{"compound": "KDP-type H6AsNO4", "system": "Sn atom occupying an As lattice site, sublattice concentration 1/4", "method": "r2SCAN", "total magnetization of the cell [Bohr magnetons]": 1}
{"compound": "β′-molybdic anhydride", "system": "Ag atom occupying a Mo lattice site (site 1 of 2), sublattice concentration 1/8", "method": "SOGGA11", "total magnetization of the cell [Bohr magnetons]": 3, "largest single-site spin moment (m_max) [Bohr magnetons]": 1.011}
{"compound": "InSiTe3", "system": "neutral vacancy on the In sublattice in a sheet, 30-atom simulation cell", "method": "SCAN+rVV10", "remark": "doubtful", "total magnetization of the cell [Bohr magnetons]": 3}
{"compound": "CsClF6", "space_group": "R-3", "system": "neutral H interstitial, 24-atom cell", "method": "r2SCAN", "total magnetization of the cell [Bohr magnetons]": 1, "largest single-site spin moment (m_max) [Bohr magnetons]": 0.467}
{"compound": "calcium metavanadate (CaV2O6)", "space_group": "C2/m", "system": "Cr atom occupying a vanadium lattice site, 16.7% Cr doping", "method": "PBEsol", "total magnetization of the cell [Bohr magnetons]": 1, "largest single-site spin moment (m_max) [Bohr magnetons]": 0.736}
{"compound": "Cu2CrGaO4", "space_group": "C2/m", "system": "Mg substituting for Cu, 1 in 8", "method": "r2SCAN+rVV10", "total magnetization of the cell [Bohr magnetons]": 0.969, "largest single-site spin moment (m_max) [Bohr magnetons]": 2.577}
{"compound": "YGaI4", "space_group": "C2/m", "system": "neutral vacancy on the I sublattice (next to 2 Ga and 1 Y), 36-atom simulation cell", "method": "N12", "remark": "doubtful", "total magnetization of the cell [Bohr magnetons]": 0.996}
{"compound": "15R-carborundum", "system": "Au atom occupying a Si lattice site (site 2 of 5), sublattice concentration 1/20", "method": "LDA", "remark": "doubtful: the moment doesn't fit the electron count, so bands are partly filled on this k-mesh", "total magnetization of the cell [Bohr magnetons]": 0.871, "largest single-site spin moment (m_max) [Bohr magnetons]": 0.175}
{"compound": "Ca4LaB3O10", "space_group": "Cm", "system": "Cl substituting for O (site 2 of 6), 1 in 20", "method": "SCAN+rVV10", "total magnetization of the cell [Bohr magnetons]": 1, "largest single-site spin moment (m_max) [Bohr magnetons]": 0.235}
{"compound": "L12 PtNi3", "space_group": "Pm-3m", "system": "Si substituting for Ni, 1 in 24", "method": "PBEsol", "remark": "doubtful", "total magnetization of the cell [Bohr magnetons]": 15.95}
{"compound": "NaLa2FeO6", "space_group": "R-3", "system": "neutral vacancy on the La sublattice, 30-atom simulation cell", "method": "r2SCAN", "total magnetization of the cell [Bohr magnetons]": 12, "largest single-site spin moment (m_max) [Bohr magnetons]": 2.470}
{"compound": "Ti3FeAl3Si2", "space_group": "P31m", "system": "neutral Fe-on-Ti antisite, 27-atom simulation cell", "method": "r2SCAN", "remark": "doubtful", "total magnetization of the cell [Bohr magnetons]": 2.092}
{"compound": "vacancy-ordered double perovskite rubidium chloroplatinate", "system": "Sr atom occupying a Rb lattice site, sublattice concentration 1/8", "method": "PBEsol", "remark": "doubtful", "total magnetization of the cell [Bohr magnetons]": 0.200, "largest single-site spin moment (m_max) [Bohr magnetons]": 0.023}
{"compound": "Sr2VPO7", "space_group": "Cm", "system": "La atom occupying a Sr lattice site, sublattice concentration 1/6", "method": "PBEsol", "total magnetization of the cell [Bohr magnetons]": 1, "largest single-site spin moment (m_max) [Bohr magnetons]": 0.272}
{"compound": "ordered Mg0.5Zn0.5O", "space_group": "C222", "system": "neutral vacancy on the Zn sublattice (site 1 of 2), 24-atom simulation cell", "method": "PBEsol+D3", "total magnetization of the cell [Bohr magnetons]": 2, "largest single-site spin moment (m_max) [Bohr magnetons]": 0.280}
{"compound": "Li2InAlSe4", "space_group": "I-42m", "system": "Ge substituting for In, 1 in 4", "method": "r2SCAN+rVV10", "remark": "doubtful", "total magnetization of the cell [Bohr magnetons]": 0.095, "largest single-site spin moment (m_max) [Bohr magnetons]": 0.019}
{"compound": "Ca2CrNbO6", "space_group": "P21/c", "system": "neutral Nb-on-Ca antisite, 40-atom simulation cell", "method": "r2SCAN", "remark": "not the ground state", "total magnetization of the cell [Bohr magnetons]": 13, "largest single-site spin moment (m_max) [Bohr magnetons]": 2.519}
{"compound": "wurtz-stannite CZSiS", "system": "Pb atom occupying a Cu lattice site, sublattice concentration 1/8", "method": "r2SCAN+rVV10", "total magnetization of the cell [Bohr magnetons]": 1, "largest single-site spin moment (m_max) [Bohr magnetons]": 0.178}
{"compound": "Li2MgGeTe4", "space_group": "I-4", "system": "I atom occupying a Te lattice site, sublattice concentration 1/16", "method": "r2SCAN", "total magnetization of the cell [Bohr magnetons]": 1, "largest single-site spin moment (m_max) [Bohr magnetons]": 0.232}
{"compound": "AgCu2PS4", "space_group": "Pmn21", "system": "Pt atom occupying a Cu lattice site, sublattice concentration 1/8", "method": "mTASK", "total magnetization of the cell [Bohr magnetons]": 1, "largest single-site spin moment (m_max) [Bohr magnetons]": 0.438}
{"compound": "Rb2CdCl2Br2", "space_group": "I4/mmm", "system": "Se substituting for Br, 1 in 10", "method": "PBEsol", "total magnetization of the cell [Bohr magnetons]": 1, "largest single-site spin moment (m_max) [Bohr magnetons]": 0.597}
{"compound": "CaMg2MnSe4", "space_group": "Fmmm", "system": "neutral vacancy on the Mn sublattice, 32-atom simulation cell", "method": "PBEsol", "total magnetization of the cell [Bohr magnetons]": 3, "largest single-site spin moment (m_max) [Bohr magnetons]": 4.245}
{"compound": "Cr5Al", "space_group": "Cmmm", "system": "Si atom occupying an Al lattice site, sublattice concentration 1/4", "method": "r2SCAN+rVV10", "remark": "doubtful", "total magnetization of the cell [Bohr magnetons]": 11, "largest single-site spin moment (m_max) [Bohr magnetons]": 2.541}
{"compound": "germanium disulphide (GeS2)", "space_group": "I-42d", "system": "Bi atom occupying a S lattice site, sublattice concentration 1/20", "method": "LDA", "total magnetization of the cell [Bohr magnetons]": 1, "largest single-site spin moment (m_max) [Bohr magnetons]": 0.644}
{"compound": "rock-salt SnSe", "space_group": "Fm-3m", "system": "W substituting for Sn, 1 in 16", "method": "PBEsol+SOC", "remark": "doubtful: the moment doesn't fit the electron count, so bands are partly filled on this k-mesh", "total magnetization of the cell [Bohr magnetons]": 2.494, "largest single-site spin moment (m_max) [Bohr magnetons]": 1.662, "highest atom-resolved orbital moment mL in absolute value [Bohr magnetons]": 0.220}
{"compound": "MnAu2Al", "space_group": "P63/mmc", "system": "neutral O interstitial, 32-atom cell", "method": "SOGGA", "remark": "doubtful", "total magnetization of the cell [Bohr magnetons]": 33.45}
{"compound": "SrGeN2", "space_group": "P21/c", "system": "neutral Li at an interstitial site, 32-atom simulation cell", "method": "PBEsol", "total magnetization of the cell [Bohr magnetons]": 1, "largest single-site spin moment (m_max) [Bohr magnetons]": 0.186}
{"compound": "calcium hexafluoroplatinate(IV) (CaPtF6)", "space_group": "R-3", "system": "Sb atom occupying a Pt lattice site, sublattice concentration 1/4", "method": "PBEsol", "total magnetization of the cell [Bohr magnetons]": 1, "largest single-site spin moment (m_max) [Bohr magnetons]": 0.225}
{"compound": "pyrochlore calcium pyrotantalate", "system": "P atom occupying an O lattice site (next to 2 Ta), sublattice concentration 1/28", "method": "PBEsol", "total magnetization of the cell [Bohr magnetons]": 1, "largest single-site spin moment (m_max) [Bohr magnetons]": 0.381}
{"compound": "Sr4Te3", "space_group": "R-3m", "system": "neutral vacancy on the Sr sublattice (6-fold site), 28-atom simulation cell", "method": "LDA", "remark": "doubtful: the moment doesn't fit the electron count, so bands are partly filled on this k-mesh", "total magnetization of the cell [Bohr magnetons]": 0.887, "largest single-site spin moment (m_max) [Bohr magnetons]": 0.106}
{"compound": "CsTlO2", "space_group": "R-3m", "system": "neutral vacancy on the Tl sublattice, 28-atom simulation cell", "method": "PBEsol+D3(BJ)", "total magnetization of the cell [Bohr magnetons]": 3, "largest single-site spin moment (m_max) [Bohr magnetons]": 0.310}
{"compound": "Al6As5Sb", "space_group": "C222", "system": "neutral vacancy on the As sublattice (site 2 of 3), 24-atom simulation cell", "method": "DD-PBE0", "remark": "doubtful", "total magnetization of the cell [Bohr magnetons]": 0.500, "largest single-site spin moment (m_max) [Bohr magnetons]": 0.055}